compound & case & functional & remark & result \\
\hline
clean (110) surface of InP & surface P atom (bonded to 3 In, and to O of the adsorbate; 0.2 Å below the adsorbate-free surface's top heavy atom) beside reacted H2O2 (split into O (on P) and H2O (on In)), at a coverage of 0.68/nm² & HSE06 ΔSCF on r2SCAN+rVV10 geometries & its lab check passed, but had no case like this; other products may be lower & P 2p3/2 binding energy (referenced to the vacuum level of the adsorbate-free surface, calibrated to one measured line) 134.80 eV; P 2p3/2 binding energy shift relative to the substrate peak 1.46 eV \\
HfO$_{2}$-on-silicon system with (001) substrate orientation & added P atom (bonded to 1 O at 1.66 Å and 2 Si at 2.32 to 2.33 Å; 0.4 Å into the Si from the interface) at a Si dangling bond (backed by two Si and one O) with P in place of the Si (charge 0; 0.4 Å into the Si from the interface) in a stack & PBEsol ΔSCF on HSE06 geometries & atoms' shifts narrowly missed their lab check; one small model of the interface & P 2p3/2 BE (vs. Si VBM, calibrated to one measured peak) 130.08 eV \\
hydroxylated α-Al$_{2}$O$_{3}$(0001) (15.3 bridging OH/nm²) & P atom (in a molecule with no bond to the surface; bonded to 3 O and C) of intact adsorbed BuPO3H2, at a coverage of 0.73/nm² & r2SCAN ΔSCF on r2SCAN+rVV10 geometries & its lab check passed, but had no case like this & P 2p3/2 binding energy (referenced to the vacuum level of the adsorbate-free surface, calibrated to one measured line) 137.56 eV \\
model 4 of a 4H-SiC slab with SiO$_{2}$-covered polar surfaces & added P atom (bonded to 3 C at 1.89 Å; 0.6 Å into the 4H-SiC from the interface at the Si face (0001) of 4H-SiC) at a C dangling bond (backed by three C, a C on a Si site of the top layer) with P in place of the C (charge 0; 0.6 Å into the 4H-SiC from the interface at the Si face (0001) of 4H-SiC) in a stack & PBEsol ΔSCF on HSE06 geometries & atoms' shifts narrowly missed their lab check; one small model of the interface & P 2p3/2 XPS peak position in binding energy (4H-SiC VBM at zero, calibrated to one measured peak) 129.16 eV \\